Calculated properties

According to r2SCAN, orthorhombic gallium (Cmcm) has a highest phonon frequency ω_max of 190 cm⁻¹, an average phonon frequency ⟨ω⟩ of 102 cm⁻¹, a θD (from mean phonon frequency) of 195 K, a widest phononic band gap of 0 cm⁻¹, an E_ZPE of 18.9 meV/atom and a cV(298 K) of 0.349 J g⁻¹ K⁻¹. Experimentally, Ga (phase not stated) has a Debye temperature of 320 K (calorimetric, from low-temperature heat capacity).
At the r²SCAN+rVV10 level, BiIn2Se4 (Imma) shows a highest phonon frequency ω_max of 193 cm⁻¹, an average phonon frequency ⟨ω⟩ of 104 cm⁻¹, a θD (from mean phonon frequency) of 200 K, a widest phononic band gap of 0 cm⁻¹, an E_ZPE of 19.4 meV/atom and a cV(298 K) of 0.226 J g⁻¹ K⁻¹.
According to r2SCAN, orthorhombic Ag3PSe4 (Pmn21) has a highest phonon frequency ω_max of 421 cm⁻¹, a zone-center wavenumber νLO of the highest longitudinal mode of 421 cm⁻¹, an average phonon frequency ⟨ω⟩ of 140 cm⁻¹, a θD (from mean phonon frequency) of 268 K, a widest phononic band gap of 155 cm⁻¹ and an E_ZPE of 26.0 meV/atom.
At the r2SCAN level, wurtzite manganese sulfide shows a highest phonon frequency ω_max of 349 cm⁻¹, an average phonon frequency ⟨ω⟩ of 202 cm⁻¹, a θD (from mean phonon frequency) of 388 K, a widest phononic band gap of 59 cm⁻¹, an E_ZPE of 37.6 meV/atom and a cV(298 K) of 0.521 J g⁻¹ K⁻¹. Measurements on MnS (NaCl type, Fm-3m) find a Debye temperature of 420 K (from elastic constants).
According to r2SCAN, K2Ti(IO3)6 (R-3) has a highest phonon frequency ω_max of 841 cm⁻¹, an average phonon frequency ⟨ω⟩ of 332 cm⁻¹, a θD (from mean phonon frequency) of 638 K, a widest phononic band gap of 113 cm⁻¹, an E_ZPE of 61.8 meV/atom and a cV(298 K) of 0.448 J g⁻¹ K⁻¹.
At the r2SCAN level, trigonal dysprosium oxysulfide (P-3m1) shows a highest phonon frequency ω_max of 561 cm⁻¹, a zone-center wavenumber νLO of the highest longitudinal mode of 560 cm⁻¹, an average phonon frequency ⟨ω⟩ of 275 cm⁻¹, a θD (from mean phonon frequency) of 527 K, a widest phononic band gap of 0 cm⁻¹ and an E_ZPE of 51.1 meV/atom.
According to r2SCAN, cubic sodium tungstate has a highest phonon frequency ω_max of 942 cm⁻¹, an average phonon frequency ⟨ω⟩ of 345 cm⁻¹, a θD (from mean phonon frequency) of 662 K, a widest phononic band gap of 422 cm⁻¹, an E_ZPE of 64.2 meV/atom and a cV(298 K) of 0.463 J g⁻¹ K⁻¹.
At the r²SCAN+U level, cubic SmCu3Fe4O12 (Im-3) shows a highest phonon frequency ω_max of 637 cm⁻¹, a zone-center wavenumber νLO of the highest longitudinal mode of 604 cm⁻¹, an average phonon frequency ⟨ω⟩ of 362 cm⁻¹, a θD (from mean phonon frequency) of 695 K, a widest phononic band gap of 10 cm⁻¹ and an E_ZPE of 67.4 meV/atom.